gaseous O2CH, name: the neutral radical of the formato ligand
functional: CCSD(T)//ωB97X-D3(BJ)
remark: not checked against measurements
IP_vert: 12.03 eV
adiabatic ionisation potential (AIP) for forming the rearranged cation: 7.42 eV
electron affinity (vertical): 3.27 eV
vertical detachment energy (VDE) of the anion: 3.86 eV

amorphous InGaZnO4, O atom (of a hydroxyl; neighbours Zn at 2.00 Å (which has 4 O), In at 2.17 Å (5 O); H at 0.970 Å; 0.97 Å from the defect) at interstitial H (charge +1; as a hydroxyl; nearest metals Zn at 2.4 Å, Ga at 2.5 Å, In at 2.8 Å, In at 2.9 Å and Zn at 2.9 Å), 1 eV broadening, energy scale calibrated to ZnO's measured peak
functional: r²SCAN with a full core hole
remark: such values missed their lab check; a learned potential made the glass; includes a lasting rearrangement of the glass
O K-edge absorption threshold (taken at a cross-section of 0.25 Mb): 533.11 eV
centre of gravity of the oxygen K-edge X-ray absorption spectrum over 528–548 eV: 539.31 eV
X-ray absorption peak energy Ep (O K edge, 1st of 2 peaks): 536.5 eV
energy of the 2nd of 2 peaks in the O K-edge XANES: 547.2 eV

prereactive complex for Mo(CO)₅(g) + Si(OH)(CH₃)(OSiH₃)₂(g) → MoH(OSi(CH₃)(OSiH₃)₂)(CO)₅(g), singlet; second reactant: a molecular model of a silanol beside a methyl; surface modeled: a low-k organosilicate
functional: PW6B95-D3(BJ)//ωB97X-D3(BJ)
remark: not checked against measurements
relative enthalpy ΔH at 298 K (isolated reactants taken as zero): -95.6 kJ/mol

aniline adsorbed on a free monolayer of MoS2, coverage 0.72 per nm², intact
functional: r²SCAN+rVV10
net atoms-in-molecules (Bader) charge on the adsorbate: 0.07 e
shift in the local vacuum level above the surface upon adsorption: 0.01 eV

Ta_Ti in Ti(0001) (site depth 4.5 Å)
functional: r²SCAN+rVV10 on rescaled rev-vdW-DF2 geometries
remark: the same calculation in rev-vdW-DF2 missed its lab check on pure metals; magnetic, but relaxed without spin
energy to replace one titanium atom with tantalum using the elemental solids as reservoirs: 0.32 eV

TiTaN2 [I41/amd], W on Ti's site, an ordered alloy
functional: DFT-r2SCAN
remark: not checked against measurements
heat of solution of tungsten (references: bulk W and bulk Ti): 3.79 eV

Co [Fm-3m], Au on Co's site
functional: DFT-PBEsol
remark: the same calculation in RPBE missed its lab check
isotropic elastic dipole (positive for lattice expansion): 10.5 eV

amorphous multicomponent oxide with In, Ga and Zn cations in a mole ratio of 2:2:1, O atom (bonded to 1 In, 1 Ga and 2 Zn at 1.89 to 2.24 Å), defect-free quenched configuration #3
functional: r²SCAN with semicore states
remark: such values missed their lab check; a learned potential made the glass
electric quadrupole coupling constant C_Q of the O-17 nucleus: -2.63 MHz

HfNi₂Si₂ [I4/mmm, No. 139]
functional: RPBE
remark: not checked against measurements
λe-ph: 0.297
electron–phonon transport coupling parameter λtr for current along a: 0.319
transport EPC constant λtr (c axis): 0.334
logarithmic average phonon frequency ω_log: 17.8 meV

N(CH₃)₂-covered Si-terminated HfSi(210) surface (cell axes b < c < a), simulation cell of 1.07 nm² in the surface plane
functional: RPBE//rev-vdW-DF2
remark: not checked against measurements; the surface itself rearranges; a forced packing, past saturation
E_f/adsorbate (mean) at 7.5 per nm², gas references CH₄, NH₃ and H₂: 4.09 eV

adatom of H on free-standing monolayer WSe2 (2H) under 4% biaxial tension
functional: dielectric-dependent range-separated hybrid r²SCAN
remark: depends on the cell's size; the same atoms are lower as another defect; such values missed their lab check
(0/+) defect level above the top of the valence band: 1.13 eV
(0/+) defect level below the bottom of the conduction band: 0.83 eV
ε(+1/0) vs. vacuum: -4.72 eV
(-/0) defect level above the top of the valence band: 1.81 eV
(-/0) defect level below the bottom of the conduction band: 0.15 eV
ε(0/-1) vs. vacuum: -4.04 eV

gaseous Ta(NEt)Cl3, name: trichloro(ethylimido)tantalum
functional: binary-encounter-Bethe (BEB) theory on Hartree-Fock orbitals with an ωB97M-V threshold
remark: not checked against measurements; Hartree-Fock's electronic state may differ from DFT's
Maxwellian electron-impact ionization rate coefficient at Te = 2 eV: 3.7e-16 m³/s
Maxwellian electron-impact ionization rate coefficient at Te = 3 eV: 3.3e-15 m³/s
Maxwellian electron-impact ionization rate coefficient at Te = 5 eV: 2.4e-14 m³/s
Maxwellian electron-impact ionization rate coefficient at Te = 10 eV: 1.3e-13 m³/s

the gas-phase reaction VI4 + H2O → VI3(OH) + HI
functional: ωB97M(2)//PBE0-D3(BJ)
remark: not checked against measurements; the barrier from the reactants' complex may be much higher
ΔH^‡ at 298 K for one step, referenced to isolated reactants: 71.1 kJ/mol

InGaZnO₄:Ti (R3m, 25% substitution on the Zn site, [Ti] = 3.1×10²¹ cm⁻³), crystal with separate Ga and Zn layers, periodically repeated neutral dopants, lattice parameters fixed at the undoped r2SCAN values
functional: DFT-r2SCAN
remark: not checked against measurements
direction-averaged linear strain of the lattice at zero stress: 0.629 %
eigenstrain along the c axis: 0.445 %
stress-free strain perpendicular to c: 0.720 %
dopant lattice expansion coefficient β = (Δa/a)/N: 2.05 Å^3
calculated lattice-strain component of ΔEg upon doping: -0.068 eV

amorphous Si3N4 with 4.3 NH2 and 4.3 NH per nm², reaction [C11H19O2]* + Ru(EtCp)2 → EtCp* + [C11H19O2]Ru(EtCp) (Ru(EtCp)2 = bis(ethylcyclopentadienyl)ruthenium) at a full inhibitor layer of 2,2,6,6-tetramethyl-3,5-heptanedione (enol) (bound by Hthd + NH2* → C11H19O2* + NH3; 1.7 per nm²), 1.16 nm² cell, gas at 10 Pa
functional: transition-state theory on optB88-vdW//r²SCAN+rVV10
remark: not checked against measurements; from a constrained structure, not a true saddle; its edge-sharing tetrahedra may be unusually reactive; one patch of a glass that a learned potential made; the final products' energy is unknown; the slab has a lower form; with estimated vibrations
common logarithm of the net per-site reaction rate in s⁻¹ at 150 °C, competition from other reactions ignored: -113.6
common logarithm of the net per-site reaction rate in s⁻¹ at 250 °C, competition from other reactions ignored: -92.2
common logarithm of the net per-site reaction rate in s⁻¹ at 350 °C, competition from other reactions ignored: -77.6

the reaction EtCpH* → (EtCp)* + H* on Ni(111), EtCpH: 1-ethylcyclopentadiene
functional: rev-vdW-DF2
remark: not checked against measurements
reaction energy relative to isolated adsorbed species, without coadsorbate interactions: -0.65 eV

water-solvated SiH(SiH₃)₂-SiH₃, prior to attack on the bond marked by the dash
functional: ωB97M-V/SMD//B3LYP-D4
bond order (Wiberg) of the Si–Si linkage to the departing fragment: 1
intrinsic atomic orbital partial charge on the central silicon atom: 0.00 e
leaving Si atom charge (IAO): 0.41 e
ε_HOMO: -9.767 eV
E_LUMO (possibly a diffuse state): 1.078 eV

a-SiO₂ (4.1 OH/nm²), etch step (*O)SiF3 + PF3(g) → *OPF2 + SiF4(g) (PF3 breaking the last Si-O back bond; once the site has reacted with 2 HF), Si site, reactant r(Si-F) = 1.56, 1.57, 1.57 Å and r(Si-O) = 1.60 Å, rupture of the 1.60 Å bond, A_cell = 1.45 nm²
functional: transition-state theory on r²SCAN+rVV10
remark: this method missed its lab check on barriers; a higher saddle may lie on the way; one patch of a glass that a learned potential made; one site of one small amorphous model; the surface is metastable, as it has a lower form
log10 of the rate of passage through the TS in s⁻¹ per free site from the gas-phase reactant at 1 Torr and 25 °C: -23.5
log10 of the rate of passage through the TS in s⁻¹ per free site from the gas-phase reactant at 1 Torr and 250 °C: -13.2
log10 of the rate of passage through the TS in s⁻¹ per free site from the gas-phase reactant at 1 Torr and 600 °C: -7.5
log base 10 of the per-second reaction rate constant of the adsorbed species at 25 °C: -18.2
log base 10 of the per-second reaction rate constant of the adsorbed species at 250 °C: -5.4
log base 10 of the per-second reaction rate constant of the adsorbed species at 600 °C: 1.3

amorphous multicomponent oxide with In, Ga and Zn cations in a mole ratio of 1:2:1, O atom (neighbours Ga at 1.81 Å (which has 3 O), Ga at 1.84 Å (4 O); 2.44 Å from the defect) at interstitial H (charge 0; as H on metal; nearest metals Ga at 1.7 Å, Ga at 2.7 Å, In at 2.9 Å, Ga at 3.0 Å and Ga at 3.1 Å)
functional: HSE06 on r²SCAN geometries
remark: a learned potential made the glass; this form is never the stable one in HSE06
s contribution to the local spin moment in the PAW sphere: 0.003 electrons
atomic p spin population (PAW sphere): 0.226 electrons

gaseous Zr(OtBu)2⁻, doublet, anion of: bis(tert-butoxo)zirconium
functional: ωB97X-D3(BJ)
central atom–ligand distance d(Zr–O): 1.980 Å
O–Zr–O valence angle: 178 degrees

isolated neutral Se–Sb atom pair, lowest state identified, spin-unrestricted SCF
functional: scalar-relativistic r²SCAN
expectation value of the total spin-squared operator S² at r = 0.7 Å: 3.76
expectation value of the total spin-squared operator S² at r = 0.8 Å: 0.77
expectation value of the total spin-squared operator S² at r = 0.9 Å: 0.76
expectation value of the total spin-squared operator S² at r = 1 Å: 0.76
expectation value of the total spin-squared operator S² at r = 1.1 Å: 0.76
expectation value of the total spin-squared operator S² at r = 1.2 Å: 0.76

surface reaction RuF₅* + Al* ⟶ RuF₄* + AlF* on the Ru(0001) slab
functional: optB88-vdW//rev-vdW-DF2
remark: the same calculation in rev-vdW-DF2 missed its lab check; further bonds break past the saddle
activation barrier with respect to the separately adsorbed reactants: 0.08 eV

N absorbed interstitially just beneath the NiSi(111) surface with Ni/Si termination, axes b < a < c, the most weakly bound atom of an adsorbed layer of 5.2 N atoms/nm² (4 per cell), with the others left on the surface, most stable site up to 2.15 Å deep
functional: rev-vdW-DF2
remark: this method missed its lab check on pure metals; the layer reconstructs the surface, and other reconstructions may be lower
energy difference ΔE with respect to N at the surface adsorption site: 1.69 eV

perovskite phase of CaZrO₃, (110) epilayer, +2% equibiaxial strain, Pnma
functional: r²SCAN+rVV10
remark: not checked against measurements
O contribution to the valence band maximum: 0.96
Zr weight at the conduction band minimum (CBM): 0.86
O weight at the conduction band minimum (CBM): 0.08
Ca weight at the conduction band minimum (CBM): 0.05